Computed values

r2SCAN with spin–orbit coupling gives SrBrCl (P2_1/m) a valence spin splitting of 0.00 meV, a valence spin splitting coefficient α of 0.00 eV Å, a conduction spin splitting of 0.00 meV and a conduction spin splitting coefficient α of 0.00 eV Å.

r2SCAN with spin–orbit coupling gives C12H17OP (P2_1) a valence spin splitting of 0.00 meV and a conduction spin splitting of 0.00 meV.

r2SCAN with spin–orbit coupling gives AgAuBr4 (C2/c) a valence spin splitting of 0.00 meV, a valence spin splitting coefficient α of 0.00 eV Å, a conduction spin splitting of 0.00 meV and a conduction spin splitting coefficient α of 0.00 eV Å.

r2SCAN with spin–orbit coupling predicts that BiReO4(OH)2 (P1) has a valence spin splitting of 28 meV, a conduction spin splitting of 200 meV and a conduction spin splitting coefficient α of 0.95 eV Å.

r2SCAN with spin–orbit coupling gives C12H8Br2N2O2Os (Pc) a valence spin splitting of 16 meV, a valence spin splitting coefficient α of 0.10 eV Å and a conduction spin splitting of 0.00 meV.

r2SCAN with spin–orbit coupling gives BiSc(PO4)2 (P-3m1) a valence spin splitting of 0.00 meV, a valence spin splitting coefficient α of 0.00 eV Å, a conduction spin splitting of 0.00 meV and a conduction spin splitting coefficient α of 0.00 eV Å.

r2SCAN with spin–orbit coupling gives C5H14Cl2N2O3Pt (P-1) a valence spin splitting of 0.00 meV, a valence spin splitting coefficient α of 0.00 eV Å, a conduction spin splitting of 0.00 meV and a conduction spin splitting coefficient α of 0.00 eV Å.

r2SCAN with spin–orbit coupling gives K2Tl2SnCl6 (C2/m) a valence spin splitting of 0.00 meV, a valence spin splitting coefficient α of 0.00 eV Å, a conduction spin splitting of 0.00 meV and a conduction spin splitting coefficient α of 0.00 eV Å.

r2SCAN with spin–orbit coupling predicts that ReO3F (P2/c) has a valence spin splitting of 0.00 meV, a valence spin splitting coefficient α of 0.00 eV Å, a conduction spin splitting of 0.00 meV and a conduction spin splitting coefficient α of 0.00 eV Å.

r2SCAN with spin–orbit coupling predicts that C13H20BNO2 (P-1) has a valence spin splitting of 0.00 meV, a valence spin splitting coefficient α of 0.00 eV Å, a conduction spin splitting of 0.00 meV and a conduction spin splitting coefficient α of 0.00 eV Å.

r2SCAN with spin–orbit coupling predicts that C12H12AlCl2N (P2_1) has a valence spin splitting of 0.00 meV and a conduction spin splitting of 0.00 meV.

r2SCAN with spin–orbit coupling predicts that Ca4MgAl2Si3O14 (P1) has a valence spin splitting of 0.00 meV and a conduction spin splitting of 0.00 meV.

r2SCAN with spin–orbit coupling gives C9H5BrO2 (P2_1) a valence spin splitting of 0.00 meV and a conduction spin splitting of 0.00 meV.

r2SCAN with spin–orbit coupling predicts that LiSiBS4 (I-4) has a valence spin splitting of 0.00 meV, a valence spin splitting coefficient α of 0.08 eV Å and a conduction spin splitting of 0.00 meV.

r2SCAN with spin–orbit coupling predicts that K2LiSnF6 (R-3m) has a valence spin splitting of 0.00 meV, a valence spin splitting coefficient α of 0.00 eV Å, a conduction spin splitting of 0.00 meV and a conduction spin splitting coefficient α of 0.00 eV Å.

r2SCAN with spin–orbit coupling predicts that SnGeS4 (C2/m) has a valence spin splitting of 0.00 meV, a valence spin splitting coefficient α of 0.00 eV Å, a conduction spin splitting of 0.00 meV and a conduction spin splitting coefficient α of 0.00 eV Å.

r2SCAN with spin–orbit coupling gives Ba3GaSb3 (Pnma) a valence spin splitting of 0.00 meV, a valence spin splitting coefficient α of 0.00 eV Å, a conduction spin splitting of 0.00 meV and a conduction spin splitting coefficient α of 0.00 eV Å.

r2SCAN with spin–orbit coupling gives Sr2CaTi3O9 (Pm) a valence spin splitting of 0.00 meV and a conduction spin splitting of 0.00 meV.

r2SCAN with spin–orbit coupling predicts that Na2OsCdH6 (P-3m1) has a valence spin splitting of 0.00 meV, a valence spin splitting coefficient α of 0.00 eV Å, a conduction spin splitting of 0.00 meV and a conduction spin splitting coefficient α of 0.00 eV Å.

r2SCAN with spin–orbit coupling predicts that Ba2CaMgAl2F14 (C2/c) has a valence spin splitting of 0.00 meV, a valence spin splitting coefficient α of 0.00 eV Å, a conduction spin splitting of 0.00 meV and a conduction spin splitting coefficient α of 0.00 eV Å.

r2SCAN with spin–orbit coupling gives Cu6Br5Cl (P3m1) a valence spin splitting of 10 meV, a conduction spin splitting of 0.00 meV and a conduction spin splitting coefficient α of 0.05 eV Å.

r2SCAN with spin–orbit coupling predicts that Tl2SrO4 (Pnma) has a valence spin splitting of 0.00 meV, a valence spin splitting coefficient α of 0.00 eV Å, a conduction spin splitting of 0.00 meV and a conduction spin splitting coefficient α of 0.00 eV Å.

r2SCAN with spin–orbit coupling gives Rb2CdZnCl6 (R-3) a valence spin splitting of 0.00 meV, a valence spin splitting coefficient α of 0.00 eV Å, a conduction spin splitting of 0.00 meV and a conduction spin splitting coefficient α of 0.00 eV Å.

r2SCAN with spin–orbit coupling gives strontium zincate (P3_121) a valence spin splitting of 25 meV, a valence spin splitting coefficient α of 0.22 eV Å and a conduction spin splitting of 0.00 meV.

r2SCAN with spin–orbit coupling gives C11H14ClNOS (P2_1) a valence spin splitting of 0.00 meV and a conduction spin splitting of 0.00 meV.

r2SCAN with spin–orbit coupling predicts that K6YbBr8 (Fm-3m) has a valence spin splitting of 0.00 meV, a valence spin splitting coefficient α of 0.00 eV Å, a conduction spin splitting of 0.00 meV and a conduction spin splitting coefficient α of 0.00 eV Å.

r2SCAN with spin–orbit coupling predicts that C2H8INS (P2_1/c) has a valence spin splitting of 0.00 meV, a valence spin splitting coefficient α of 0.00 eV Å, a conduction spin splitting of 0.00 meV and a conduction spin splitting coefficient α of 0.00 eV Å.

r2SCAN with spin–orbit coupling predicts that silver antimony diselenide (C2/c) has a valence spin splitting of 0.00 meV, a valence spin splitting coefficient α of 0.00 eV Å, a conduction spin splitting of 0.00 meV and a conduction spin splitting coefficient α of 0.00 eV Å.

r2SCAN with spin–orbit coupling gives InGeTe3 (P-31m) a valence spin splitting of 0.00 meV, a valence spin splitting coefficient α of 0.00 eV Å, a conduction spin splitting of 0.00 meV and a conduction spin splitting coefficient α of 0.00 eV Å.

r2SCAN with spin–orbit coupling predicts that NH4ZrSnF7 (Pmna) has a valence spin splitting of 0.00 meV, a valence spin splitting coefficient α of 0.00 eV Å, a conduction spin splitting of 0.00 meV and a conduction spin splitting coefficient α of 0.00 eV Å.

r2SCAN with spin–orbit coupling gives CaMgSiO4 (Pnma) a valence spin splitting of 0.00 meV, a valence spin splitting coefficient α of 0.00 eV Å, a conduction spin splitting of 0.00 meV and a conduction spin splitting coefficient α of 0.00 eV Å.

r2SCAN with spin–orbit coupling predicts that Zr3Ni4Bi2Sb2 (I-42m) has a valence spin splitting of 35 meV, a valence spin splitting coefficient α of 0.58 eV Å, a conduction spin splitting of 0.00 meV and a conduction spin splitting coefficient α of 0.06 eV Å.